Simulation summary

| formula | system | method | remark | ΔV_rel (q = +2, EF = EV) [Å3] | relaxation volume in charge state +2 with the Fermi level at the conduction band minimum [Å3] | ∂E^f/∂ε_biax, (001) plane, tensile ε > 0, q = +2, EF = VBM [meV/%] | strain derivative of the defect formation energy for uniaxial stress along [100] (tensile strain positive), charge state +2, EF at the VBM, minimum over defect orientations [meV/%] | max ∂E_form/∂ε for [100] uniaxial stress, tension positive, maximum taken over orientations, charge state q = +2, εF = VBM [meV/%] |
|---|---|---|---|---|---|---|---|---|
| A-type lanthanum oxide | Zr at the La position neighboring Ge at the La position, in its lowest form at each charge | DFT-HSE06 | not checked against measurements | -4.3 | -2.6 | 361 | 60 | 65 |